- Nb12RhGe3 (space group Fm-3): r2SCAN bulk modulus 189 GPa